Computed values

With HSE06, we obtain for Ba2SrO3 (C2/m) (C2-ordered) an energy relative to the Immm ordering of -0.324 meV per atom.
With r2SCAN, we obtain for HfSn2SiO8 (Pmmm) (remark: doubtful: a label or description may not fit the structure that was computed) an energy relative to the Immm ordering of 64.41 meV per atom.
With PBEsol, we obtain for BaSr2S3 (C2/c) an energy relative to the Immm ordering of -0.470 meV per atom.
With MS2, we obtain for Y3PS2 (C2/m) (C2/m-ordered) (remark: doubtful: it includes the strain energy of another functional's geometry) an energy relative to the Immm ordering of 0.933 meV per atom.
Calculations on Y2S2Se (Imm2) with HSE06 yield an energy relative to the Immm ordering of 33.21 meV per atom.
With r2SCAN, we obtain for Ca2CdO3 (C2/c) an energy relative to the Immm ordering of 0.200 meV per atom.
Calculations on Sr2CaMgCl8 (Pmmm) with HSEsol (remark: doubtful: it includes the strain energy of another functional's geometry) yield an energy relative to the Immm ordering of 10.87 meV per atom.
Calculations on Ba6Au3Sb2As (C2/m) (C2/m-ordered) with r2SCAN yield an energy relative to the Immm ordering of 0.099 meV per atom.
Calculations on Lu2SSe2 (C2/m) (C2/m order) with HSE06 yield an energy relative to the Immm ordering of -18.41 meV per atom.
Calculations on La6HfSc2 (C2/m) (C2/m site ordering, fraction of unlike pairs = 67%) with AM05 (remark: doubtful: it includes the strain energy of another functional's geometry) yield an energy relative to the Immm ordering of 1.543 meV per atom.
With TPSS, we obtain for Hf2SnGeO8 (Pmmn) (remark: doubtful: it includes the strain energy of another functional's geometry) an energy relative to the Immm ordering of 25.76 meV per atom.
With r2SCAN, we obtain for Eu2SnSeTe2 (Imm2) (remark: doubtful: it includes the strain energy of another functional's geometry) an energy relative to the Immm ordering of 3.058 meV per atom.